{"formula": "Cr3NNi", "sg": "P-4m2", "xc": "PBEsol", "E_form [eV per atom]": -0.24}
{"formula": "Al4PtRu3", "sg": "R-3m", "xc": "PBEsol", "D(E) averaged from about 0.2 eV below to about 0.2 eV above EF [states/eV per atom]": 0.397}